Computed values

Within r2SCAN+rVV10, the (310) surface of Y3SnC (space group Pm-3m) is found to have a γ_surf of 1.50 J m-2.
Within r2SCAN, trigonal V6C5 is found to have a magnetization M of 0.00 μ_B/atom.
Within r2SCAN+rVV10, AgRbSe4 (space group P212121) is found to have an E_f of -0.46 eV/atom.
Within r2SCANh, Sr16Y7Bi8MnO48 (space group P-1) (remark: the magnetic order is undecided) is found to have a largest atomic magnetic moment of 3.40 μ_B and a μ_0M_s of 0.04 T.